First-principles data

We ran DFT (PBEsol) on WP (I4₁md) and found that its density of electronic states g(E) within roughly 0.2 eV on either side of the Fermi level is 0.528 states/eV per atom and its average Fermi velocity is 4.803 10⁵ m/s.
When PdPtGeSi (Pmc2₁) is calculated with MACE-MPA-0 (machine-learned potential), the B0 is 146 GPa.
We ran DFT (PBEsol) on Ti₂PbBaO₆ (I4mm) and found that its direction-averaged hole mass mh (harmonic mean) is 0.853 m_e.
When Nb2WCrN2 (P4mm) is calculated with DFT (PBE) (remark: without LO-TO splitting), the ω_max(Γ) is 573 cm^-1.